DFT results

A Co atom (in C5H5Co; bonded to 5 C, and to 4 Mo of the surface) of the adsorbed product of the step CoCp2 → Co(C5H5)* + C5H5* on bare Mo(110) (coverage 0.89 per nm²) was studied in RPBE ΔSCF on r²SCAN+rVV10 geometries (remark: not checked against measurements; the product may have lower forms; less sure for a transition metal in a compound), where its core-level Co 2p3/2 binding-energy shift (relative to Co bonded to 7 C in gaseous CoCp(CO)2, after adding the adsorbate-free surface's work function) equals -3.29 eV. A Co atom (bonded to 4 C, and to 3 Al of the surface) of intact adsorbed CoCp(CO)2 on pristine Al(111) (coverage 0.91 per nm²) was studied in RPBE ΔSCF on r²SCAN+rVV10 geometries (remark: not checked against measurements; partly dissociated, with a bond stretched by over 18%; less sure for a transition metal in a compound), where its core-level Co 2p3/2 binding-energy shift (relative to Co bonded to 7 C in gaseous CoCp(CO)2, after adding the adsorbate-free surface's work function) equals -3.00 eV.